Calculated properties

PET-MAD (a learned potential) predicts that the silicon atom hop along the Si⁰–Si¹⁺–O path in model A of the Si(111)–SiO2 interface (entry 19, with Si–Si length 2.30 Å and Si–O–Si bond angle 135°) at an applied strain of -3.0% has a formation energy referenced to the atom in crystalline Si of 3.04 eV and a hopping barrier of 1.04 eV.